HSE06 predicts that hafnium niobium vanadium sulfide (Hf$_2$Nb$_5$VS$_{12}$) (P1, #1) has a computed band-gap energy of 1.22 eV.

r2SCAN gives Cu$_2$ZnGeTe$_4$ (I-42m, #121) (-1.5% uniaxial strain along [110]) a computed band-gap energy of 0.00 eV.

r2SCAN predicts that monoclinic barium bismuth oxide (C2/m, #12) (+2% biaxial strain in the (001) plane, other dimensions held) has a strain energy of 10.53 meV atom⁻¹ and a mean in-plane normal stress in the tension-positive convention of 4.832 GPa.

HSE06 predicts that cesium copper oxide (CsCuO) (Cmcm, #63) has a computed band-gap energy of 2.43 eV.

PBEsol gives lead tin oxide (Pb$_3$SnO$_6$) (R-3, #148) (+2% uniaxial strain along [11-20], other dimensions held) a softest optical mode frequency at q = 0 (negative if unstable) of 70.67 cm^-1.

PET-OMat-S (machine-learned potential) predicts that CaPdNiP2 (I-4m2) has a G$_{VRH}$ of 49.17 GPa, a VRH-averaged elastic modulus E of 128.7 GPa, an elastic constant C$_{11}$ of 178.8 GPa, an elastic constant C$_{12}$ of 60.93 GPa, an elastic constant C$_{13}$ of 84.67 GPa and an elastic constant C$_{33}$ of 201.2 GPa.

HSE06 gives lanthanum lutetium scandium oxide (La$_4$LuSc$_3$O$_{12}$) (P-1, #2) a V/N of 13.6 Å³ per atom.

PBEsol gives intermetallic SrAg$_2$Al (R-3m, #166) a computed band-gap energy of 0.00 eV.

r2SCAN+rVV10 gives intermetallic RuPt$_3$ (Pmmm, #47) a V/N of 14.7 Å³ per atom.

rVV10 predicts that CoTeI (Pmmn, #59) (+1.6% uniaxial strain along [100]) has a V/N of 27.2 Å³ per atom.

PBEsol+DMFT gives strontium palladium silver germanide (SrPdAgGe$_2$) (F222, #22) a largest paramagnetic-state d-shell local moment at long times of 0.016 μ_B, a largest unscreened (instantaneous) d-shell local moment of 0.674 μ_B and a quasiparticle mass enhancement of 1.007.

rVV10 gives lithium yttrium chloride (LiYCl$_4$) (C2/m, #12) (+1% uniaxial strain along [010]) a strain energy of 0.363 meV atom⁻¹ and a tension-positive uniaxial stress of 0.467 GPa.

PBEsol gives intermetallic Ta$_2$NbAu$_6$Ga$_3$ (Cmmm, #65) (remark: doubtful: the cell and its end members may not have kept one structure) a NbAu$_2$Ga–TaAu$_2$Ga mixing energy (P4/mmm endmembers as reference) of -0.947 meV atom⁻¹.

HSE06 predicts that LaAu$_2$B$_2$C (I4/mmm, #139) has a bulk modulus K of 152 GPa.

PBEsol predicts that titanium tantalum aluminum carbide (Ti$_3$TaAl$_2$C$_2$) (P3m1, #156) (on the lattice of Ti3TaIn2C2) has a phonon contribution to the basal-plane electrical resistivity at room temperature of 20.49 uOhm cm, a phonon-limited electrical resistivity ρ$_c$ at room temperature of 65.54 uOhm cm, an electron-phonon mass enhancement parameter λ of 0.213 and an electronic MFP λ$_e$ (T = 300 K) of 10.41 nm.

vdW-DF-C09 predicts that TiRhAu (C2/c) has a mean density of states in a window of roughly ±0.2 eV centred on E$_F$ of 0.469 states/eV per atom.